Calculations on rhombohedral LaSb5O12 in R-3m, #166 ((0001) plane strained biaxially by +2.4%) with PW91 (remark: doubtful) yield a mean electron effective mass of 1.07 m_e. Calculations on a sheet of BiSb3Te6 (+3% biaxial strain in its plane) with LDA yield a mean electron effective mass of 0.08 m_e. Calculations on rhombohedral Tl3AsSe3 in R3m, #160 ((10-10) plane strained biaxially by -2%) with WC yield a mean electron effective mass of 0.19 m_e. Calculations on Ga6PAs4Sb in R3 with mBJ yield a mean electron effective mass of 0.09 m_e. With r²SCAN, we obtain for rhombohedral Sc2SrB2O7 in R32, #155 a mean electron effective mass of 0.62 m_e. With GGA-PBE, we obtain for moissanite-6H (SiC) a mean electron effective mass of 0.50 m_e. In experiments on it, the electron mass is 0.69 m_e (6H). Calculations on monoclinic MoWSe4 in C2/m, #12 (under uniaxial strain of -3% in the [010] direction) with PBE+D3(BJ) (remark: doubtful) yield a mean electron effective mass of 0.46 m_e. Calculations on rock-salt CsF in Fm-3m with LDA yield a mean electron effective mass of 0.56 m_e. With GGA-PBEsol, we obtain for tetragonal CuCdCl4 in I-4, #82 (remark: doubtful) a mean electron effective mass of 3.35 m_e. With GFN1-xTB (tight binding), we obtain for Ag4FCl3 in P4/mmm (+1% biaxial strain in the (110) plane, other dimensions held) a mean electron effective mass of 0.94 m_e. With GGA-PBEsol, we obtain for orthorhombic ScLaO3 (+2% equibiaxial strain in (001), other strain components zero) a mean electron effective mass of 1.32 m_e. Calculations on monoclinic FeOCl in P2/c, #13 with SCAN yield a mean electron effective mass of 3.37 m_e.